Computed values

Compound; Space group; Case; Method; Computed electronic band gap [eV]; experimental value
YLuO2H2; P-4m2; -; DD-RSH-CAM; 5.9; -
fluorite-type platinum dialuminide; -; -1.2% uniaxial strain parallel to [001]; HSE12s; 0.0; unstrained PtAl2 (Fm-3m): band gap 0 eV (a metal, no gap)
cadmium(II) telluride; R3m, rhombohedral; -; DD-RSH-CAM; 1.8; CdTe (sphalerite, F-43m): band gap 1.5 eV (at Γ)
RbTlAu2I4; I222, orthorhombic; -; HSE; 3.7; -
InGa2AlP4; P-42m, tetragonal; -; HSE; 2.2; -
Ti2CuPtGa2; P-6m2, hexagonal; -; HSE; 0.0; -
Sc3InN4; I4/mmm; at 4.5 GPa; HSE; 1.6; -
InGaSSe; P63mc, hexagonal; applied [1-100]–[0001] shear of +0.75%; HISS; 2.0; -
NiCuIn; Imma; on the lattice of NiAuIn; r²SCAN; 0.0; -
AlPS3Se; P1, triclinic; -0.8% (001) biaxial strain; GGA-PBEsol; 1.7; -
Nb6IrSn; Pm-3, cubic; -; r²SCAN+SOC; 0.0; -
Hf4Ru; I4/m, tetragonal; pressure: 6 GPa; r²SCAN; 0.0; -
NaRbBi2S4; C2; -; HSE; 2.2; -
LiICl2; P63/mmc, hexagonal; -; HSE; 1.9; -
KRhSe2; R-3m; -; evGW0@r²SCAN; 1.5; -
trigonal BaSi2; P-3m1; -2.25% biaxial strain in the (11-20) plane, other dimensions held; DFT-LDA; 0.0; unstrained BaSi2 (orthorhombic): band gap 1.3 eV (polycrystal, resistivity vs temperature)